Simulation summary

| formula | symmetry | method | mean atomic volume [Å³ per atom] |
|---|---|---|---|
| tetragonal In2CrCl4 | I4/mmm, tetragonal | r2SCAN+U+rVV10 | 27.1 |
| monoclinic HS2IO8 | P21/c, monoclinic | r2SCAN+rVV10 | 13.6 |
| monoclinic V3SBr7 | Cm, monoclinic | r2SCAN+U+rVV10 | 25.5 |
| orthorhombic RaPdO2 | Cmcm, orthorhombic | r²SCAN | 18.6 |
| Rb2TiMoN4 | I-4 | r²SCAN | 18.5 |
| orthorhombic HfZr2As3 | Immm, orthorhombic | r²SCAN | 20.1 |
| cubic Rb2PaUS6 | Fm-3m, cubic | r2SCAN+rVV10 | 28.3 |
| La2W2C3 | P21/c | r²SCAN | 16.4 |
| orthorhombic BaAg5Al7 | Imm2, orthorhombic | r²SCAN | 18.7 |
| monoclinic In2Se5 | C2/c, monoclinic | r2SCAN+rVV10 | 27.7 |
| RhIr3 | Cmmm | r²SCAN | 14.1 |
| cubic Ca6CeTe8 | Fm-3m, cubic | r2SCAN+rVV10 | 33.8 |